Calculated properties

TiBe5 [No. 191] / DFT (LDA) / DOS within ~0.2 eV of E_F: 0.316 states/eV per atom / G_H: 141.9 GPa / Hill Young's modulus E_H: 317.6 GPa / second-order elastic constant C11: 303.4 GPa / second-order elastic constant C12: 71.34 GPa / second-order elastic constant C13: 45.76 GPa
Sc2ZrZn3 [P4/mmm] / HSEsol / DOS within ~0.2 eV of E_F: 0.520 states/eV per atom
InCu2Ni [No. 123] / r2SCAN-L / DOS within ~0.2 eV of E_F: 0.479 states/eV per atom / mean Fermi velocity ⟨v_F⟩: 6.054 10⁵ m/s
MgLa3Y2 [P4/mmm], +1.5% uniaxial strain along [110], other dimensions held / optB88-vdW / DOS within ~0.2 eV of E_F: 1.480 states/eV per atom / strain-induced change in total energy: 1.258 meV/atom / applied uniaxial stress (σ > 0 for tension): 0.791 GPa
GaTaZr [No. 129] / r2SCAN+rVV10 / DOS within ~0.2 eV of E_F: 0.745 states/eV per atom
SnCdCa2N [No. 123] / LDA+SOC / DOS within ~0.2 eV of E_F: 0.544 states/eV per atom
Cd3GeN [No. 221], with the lattice vectors of Mg3GeN / DFT-r2SCAN / DOS within ~0.2 eV of E_F: 0.368 states/eV per atom
CsKIn2Pb2 [P4mm], +3.38% shear strain between [100] and [001] / DFT-HSE06 (remark: doubtful) / DOS within ~0.2 eV of E_F: 0.105 states/eV per atom
Ag5Co [No. 123] / DFT (LDA) / DOS within ~0.2 eV of E_F: 0.818 states/eV per atom / degree of spin polarisation around E_F: -63.22 % / maximum spin magnetic moment on a single atom: 1.686 μ_B
CuSn [No. 166] / TPSS / DOS within ~0.2 eV of E_F: 0.347 states/eV per atom / mean Fermi velocity ⟨v_F⟩: 12.70 10⁵ m/s / energy relative to the P63/mmc phase: 151.8 meV/atom
Ta6GeSi2 [No. 189] / TM / DOS within ~0.2 eV of E_F: 0.866 states/eV per atom
SnZn2CdSr [No. 44] / DFT-r2SCAN / DOS within ~0.2 eV of E_F: 0.357 states/eV per atom / directionally averaged bare plasma frequency: 5.470 eV / (ρλ)_avg over directions: 14.79 10⁻¹⁶ Ω m²
InAu2Pd [No. 123] / DFT-r2SCAN / DOS within ~0.2 eV of E_F: 0.400 states/eV per atom / mean Fermi velocity ⟨v_F⟩: 7.557 10⁵ m/s / G_H: 27.11 GPa / Hill Young's modulus E_H: 76.51 GPa / second-order elastic constant C11: 167.6 GPa / second-order elastic constant C12: 126.8 GPa
In4Sn [C2/m], -1.5% biaxial strain in the (001) plane / DFT-HSE06 / DOS within ~0.2 eV of E_F: 0.417 states/eV per atom / direction-averaged in-plane stress σ_ip (positive for tension): -1.690 GPa
Al3RhIrMo3 [No. 156] / r2SCAN+rVV10 (remark: doubtful: the average over energy may be far from the value at the Fermi level itself, and can even change the other way) / DOS within ~0.2 eV of E_F: 0.497 states/eV per atom
Zn2Ti [No. 164], with the lattice vectors of ScZn2 / DFT-r2SCAN / DOS within ~0.2 eV of E_F: 0.656 states/eV per atom / directionally averaged bare plasma frequency: 2.891 eV / in-plane Drude plasma frequency: 2.999 eV / c-axis unscreened plasma energy: 2.663 eV / (ρλ)_avg over directions: 17.59 10⁻¹⁶ Ω m² / ab-plane ρ × λ: 16.27 10⁻¹⁶ Ω m²
Rh2Ta [No. 65], +1.6% biaxial strain parallel to (001) / optB88-vdW / DOS within ~0.2 eV of E_F: 0.493 states/eV per atom / strain-induced change in total energy: 7.894 meV/atom / direction-averaged in-plane stress σ_ip (positive for tension): 5.219 GPa
AlAg6 [No. 12] / r2SCAN+SOC / DOS within ~0.2 eV of E_F: 0.273 states/eV per atom
MgHfCu4Zn2 [P4/mmm] / GAM / DOS within ~0.2 eV of E_F: 0.367 states/eV per atom
CaNiRuGe2 [I-4m2] / DFT-HSE06 / DOS within ~0.2 eV of E_F: 0.242 states/eV per atom
rutile-type IrO2, uniaxial strain ε = +2% along [100] / revTPSS / DOS within ~0.2 eV of E_F: 0.504 states/eV per atom / strain-induced change in total energy: 1.096 meV/atom / applied uniaxial stress (σ > 0 for tension): 1.745 GPa
NiPt2CoSi2 [No. 160], -0.75% biaxial strain parallel to (0001) / SCAN+rVV10 / DOS within ~0.2 eV of E_F: 0.336 states/eV per atom / strain-induced change in total energy: 1.145 meV/atom / direction-averaged in-plane stress σ_ip (positive for tension): -2.103 GPa
Mn3Nb2Ti [No. 123], uniaxial strain ε = +1% along [100] / AM05 / DOS within ~0.2 eV of E_F: 0.694 states/eV per atom / degree of spin polarisation around E_F: -20.17 % / maximum spin magnetic moment on a single atom: 0.257 μ_B
AlRuSc2 [No. 225], with the lattice vectors of Sc2RuCo / DFT-PBEsol / DOS within ~0.2 eV of E_F: 0.506 states/eV per atom / mean Fermi velocity ⟨v_F⟩: 4.792 10⁵ m/s / directionally averaged bare plasma frequency: 4.614 eV / (ρλ)_avg over directions: 11.48 10⁻¹⁶ Ω m²
MgGeZn3O5 [No. 44] / DFT (LDA) / DOS within ~0.2 eV of E_F: 0.058 states/eV per atom
CuCoWTi [No. 47] / HISS / DOS within ~0.2 eV of E_F: 0.564 states/eV per atom / mean Fermi velocity ⟨v_F⟩: 4.610 10⁵ m/s / G_H: 78.43 GPa / Hill Young's modulus E_H: 208.9 GPa / Poisson's ratio (Voigt–Reuss–Hill average): 0.332 / aggregate compressional wave velocity V_P: 5.261 km/s
Mo2Ag2Cu [I4mm] / DFT-PBEsol / DOS within ~0.2 eV of E_F: 0.686 states/eV per atom
WC-type ZrTe, uniaxial strain ε = +1.5% along [11-20] / OFR2 / DOS within ~0.2 eV of E_F: 0.154 states/eV per atom / mean Fermi velocity ⟨v_F⟩: 2.660 10⁵ m/s / strain-induced change in total energy: 1.429 meV/atom / applied uniaxial stress (σ > 0 for tension): 1.335 GPa
SiGe4C [No. 156] / HSEsol / DOS within ~0.2 eV of E_F: 0.056 states/eV per atom / G_H: 63.93 GPa / Hill Young's modulus E_H: 157.9 GPa / second-order elastic constant C11: 177.3 GPa / second-order elastic constant C12: 59.70 GPa / second-order elastic constant C13: 45.96 GPa
Pd7Sb [No. 225] / rev-vdW-DF2 / DOS within ~0.2 eV of E_F: 1.239 states/eV per atom
AuSn2Sb [R-3m], +3% biaxial strain in the (0001) plane, other dimensions held / SCAN+rVV10 / DOS within ~0.2 eV of E_F: 0.503 states/eV per atom / mean Fermi velocity ⟨v_F⟩: 8.942 10⁵ m/s / strain-induced change in total energy: 21.72 meV/atom / direction-averaged in-plane stress σ_ip (positive for tension): 4.064 GPa
VO [No. 129] / HSEsol / DOS within ~0.2 eV of E_F: 0.465 states/eV per atom / mean Fermi velocity ⟨v_F⟩: 5.217 10⁵ m/s